compound; symmetry; case; method; result
GaMnHf; #107; -; PBEsol+DMFT; "largest paramagnetic-state d-shell local moment at long times 0.521 Bohr magnetons; maximum instantaneous local moment of a d shell 2.034 Bohr magnetons; quasiparticle mass enhancement 1/Z 1.490"
CrNi2Pd; P4/mmm; -; PBEsol+DMFT; "largest paramagnetic-state d-shell local moment at long times 3.693 Bohr magnetons; maximum instantaneous local moment of a d shell 3.907 Bohr magnetons"
WRh3; P63/mmc; -; PBEsol+DMFT; "largest paramagnetic-state d-shell local moment at long times 0.078 Bohr magnetons; maximum instantaneous local moment of a d shell 1.278 Bohr magnetons; quasiparticle mass enhancement 1/Z 1.148"
LiNbO3-type ZnTiO3; R3c; +1.5% biaxial strain in the (0001) plane; PBEsol+DMFT; "largest paramagnetic-state d-shell local moment at long times 0.000 Bohr magnetons; maximum instantaneous local moment of a d shell 1.165 Bohr magnetons"